DFT results

rigid-ion Morse (force field) predicts that BaAl2ZrO6 (space group R32, rhombohedral) has a volume of 10.9 Å^3/atom. PBEsol predicts that Ba2PbGeF12 (space group C2/m, monoclinic) (uniaxial [010] strain of -4.5%) has a volume of 14.8 Å^3/atom. PBEsol predicts that Gd2S2Te (space group I4/mmm, tetragonal) (pressurized to 2 GPa) has a volume of 25.2 Å^3/atom. EAM (force field) gives Mg7Ti (space group P-6m2, hexagonal) (-0.75% (0001) biaxial strain) a volume of 21.5 Å^3/atom. PBE gives Ta2WMoP4 (space group Pm, monoclinic) a volume of 15.5 Å^3/atom. rigid-ion Morse (force field) predicts that GeSi3O8 (space group Immm, orthorhombic) (uniaxial [010] strain of -1.5%) has a volume of 8.6 Å^3/atom. PBEsol gives BaCuTiO4 (space group I4mm, tetragonal) (pressurized to 8 GPa) a volume of 11.9 Å^3/atom. MACE-MPA-0 (machine-learned potential) gives CuNi (space group P-6m2, hexagonal) (pressurized to 5 GPa) a volume of 11.0 Å^3/atom. PET-OMat-S (machine-learned potential) predicts that L10 PdFe (space group P4/mmm, tetragonal) has a volume of 13.8 Å^3/atom. r2SCAN gives Al3AsSb2 (space group Imm2, orthorhombic) a volume of 27.2 Å^3/atom. MACE-MPA-0 (machine-learned potential) predicts that half-Heusler YPtBi has a volume of 25.5 Å^3/atom. PBE predicts that LiZnSn2 (space group P-3m1, trigonal) has a volume of 22.7 Å^3/atom.